First-principles data

Calculations on the gas-phase electron-impact dissociative ionization e + ReO₃Cl → ReO₂Cl⁺ + O + 2e with r2SCAN-D4//ωB97X-D3(BJ) (remark: not checked against measurements) yield a thermochemical threshold energy at 0 K of 15.94 eV.
Calculations on Al(CH3)3 adsorbed on Al-terminated θ-CuAl2(001) precovered with 2.2 acac per nm² (1.83 nm² cell, acac: acetylacetonate) with optB88-vdW//rev-vdW-DF2 (remark: the same calculation in rev-vdW-DF2 missed its lab check on clean surfaces; the layer has a lower arrangement that the search missed) yield an adsorption energy (negative if bound) of -0.63 eV.
Calculations on the reaction O-H* + Hf(MeCp)2Me(OMe) → O-Hf(MeCp)2(OMe)* + CH4 (Hf(MeCp)2Me(OMe) = methoxo(methyl)bis(methylcyclopentadienyl)hafnium) at a full inhibitor layer of trimethoxy(propyl)silane (bound by Si(nPr)(OMe)3 + H* → SiC5H13O2* + CH4O; 2.5 per nm²) on amorphous HfO₂ surface bearing 6.7 OH groups per nm² (1.19 nm² cell, gas at 10 Pa) with transition-state theory on rev-vdW-DF2//r2SCAN+rVV10 (remark: not checked against measurements; from a constrained structure, not a true saddle; one patch of a glass that a learned potential made; the final products' energy is unknown; with estimated vibrations) yield a log10 of the net rate per site in s⁻¹, ignoring competing reactions (150 °C) of -54.3, a log10 of the net rate per site in s⁻¹, ignoring competing reactions (250 °C) of -44.8 and a log10 of the net rate per site in s⁻¹, ignoring competing reactions (350 °C) of -38.4.
Calculations on Si₃H₈* → SiH₃SiH₂* + SiH₃* on the Si-terminated ZrSi₂(021) surface (c < a < b) with rev-vdW-DF2 (remark: not checked against measurements; a pose with a barely broken bond is lower) yield a reaction energy (each species adsorbed separately) of -1.77 eV.
With r2SCAN + T-matrix and Boltzmann transport, we obtain for a vacancy on Al's site in aluminum nitride (AlN) (charge -3, no free-carrier scattering, 1e20 defects/cm³, averaged over directions) (remark: this method missed its lab check on dopants that give free carriers; the defect's scattering is probably a little low; a lower structure may have been missed; this charge state may not be the stable one) a lattice thermal conductivity at 300 K (free paths limited by boundaries to 20 nm) of 25.6 W/(m K), a lattice thermal conductivity at 300 K (free paths limited by boundaries to 100 nm) of 49.4 W/(m K) and a lattice thermal conductivity at 300 K (free paths limited by boundaries to 1000 nm) of 83.1 W/(m K).
Calculations on polar orthorhombic (Pca21) ZrO2 with Sb on 18.8% of the cation sites and compensating vacancies on 4.69% of the O sites (stress-free, one quasi-random Zr26Sb6O61 cell, lowest unconstrained path found for polarization reversal in 32 formula units) with DFT (PBEsol) (remark: not checked against measurements) yield a switching barrier of 67.4 meV per formula unit.
With PBE0-D3(BJ) on r2SCAN+rVV10 geometries, we obtain for the reaction Si-O + H2O → Si-OH + H-O of one molecule with one Si-O bond in amorphous SiO₂ structure of typical density obtained via bond-switching moves (mean over 3 typical bonds) (remark: the same calculation in r2SCAN+rVV10 missed its lab check on reaction energies; the glass is a bond-switching model; at some sites the attacked bond doesn't fully break) a reaction energy (from the free gas and the empty glass, negative if favourable) of 0.52 eV.
Calculations on IrH(PF₃)₂ adsorbed on the Ir(111) surface with rev-vdW-DF2 (remark: some starts fell apart, so it may be short-lived) yield a net Bader charge on the adsorbate of 0.04 e, a work function change on adsorption (one adsorbate per 1.03 nm²) of 0.00 eV and a highest harmonic wavenumber of the adsorbate of 1481 cm-1.